| Compound | Symmetry | Case | Method | Remark | Result |
|---|---|---|---|---|---|
| Al(EtCp)(CH3)2 adsorbed on Al/Ru-terminated RuAl(110) | - | - | r2SCAN+rVV10//rev-vdW-DF2 | the same calculation in rev-vdW-DF2 missed its lab check; an adsorbate's ring lies on the surface, and has nearly left its metal; the slab's lower magnetic state isn't used | adsorption energy (negative if bound) -3.50 eV; formation energy (against Al(s), CH4(g) and H2(g)) 5.70 eV |
| gas-phase reaction BMe2(CF3) → BMe2 + CF3 | - | - | a collision-limit estimate on r2SCAN-D4//PBE0-D3(BJ) | not checked against measurements | log10 of an upper bound on the high-pressure rate constant in s⁻¹ (200 °C) -25.4; log10 of an upper bound on the high-pressure rate constant in s⁻¹ (300 °C) -17.6; log10 of an upper bound on the high-pressure rate constant in s⁻¹ (400 °C) -12.1 |
| TiTaN2 | I41/amd, No. 141 | O bound to the Ta vacancy, O next to 1 Ti and 2 Ta and 3 N, one Ti atom moved from its own site to a site of Ta, including the vacancy's formation, O taken from H2O with release of H2, removed Ta referred to the pure element | PBEsol on rescaled r2SCAN geometries | not checked against measurements; the real crystal is probably full of vacancies, unlike this ideal one | solution energy (without zero-point energy) 3.38 eV; solution energy (with zero-point energy from r2SCAN) 3.19 eV |
| GaAs (F-43m) with Hg on 1.56% of the Ga sites (3.4×10²⁰ cm⁻³) | - | periodic array of neutral dopants, at the undoped r2SCAN lattice, no spin-orbit coupling | TASK on r2SCAN geometries | not checked against measurements | shift on doping of the lowest level into which the valence band edge splits -0.369 eV; spectral weight of the lowest level into which the valence band edge splits 15 %; shift on doping of the second-lowest level into which the valence band edge splits 0.117 eV; spectral weight of the second-lowest level into which the valence band edge splits 84 % |